silver tetrachloroaurate, point defect V_Cl⁰ (2-fold site) in a sheet, 36-atom cell by DFT (PBEsol) (remark: doubtful) => ionization energy 6.56 eV
SrZnAsF (P4/nmm), (100) surface, 6.1 Å film by DFT (r2SCAN) => ionization energy 3.59 eV
AlCoCl6, two-dimensional structure by HISS => ionization energy 9.15 eV
ordered Sn0.6Ge0.4Se2 (C2/m), two-dimensional structure, 1 layer by r2SCAN+D3(BJ) => ionization energy 6.12 eV
MgHgZnS3 (Imm2), (010) surface, 6.0 Å film by DFT (PBEsol) => ionization energy 5.63 eV
CdAlAsSe (R3m), (11-20) surface, 6.2 Å film by DFT (r2SCAN) => ionization energy 5.63 eV
ordered Ga0.2Al0.8As0.2Sb0.8 (11-20) surface (R3m), 6.4 Å film by r2SCAN+D3(BJ) => ionization energy 5.19 eV
Au2RbAsS4 (0 0 1) surface (I222), 8.6 Å film by DFT (PBEsol) => ionization energy 5.60 eV
Mn2Rb3Br7 (0 0 1) surface (I4/mmm), 13.6 Å film by HLE16 (remark: not the ground state) => ionization energy 6.79 eV
lead iodide (P3m1), two-dimensional structure, 1 layer by MGGAC => ionization energy 6.88 eV
Hf2TiSe6 (P-31m), sheet, 1 layer by HSE06+D3 => ionization energy 5.87 eV
In5GaAs2Sb4 (C2), (100) surface, 13.4 Å film by HISS => ionization energy 5.08 eV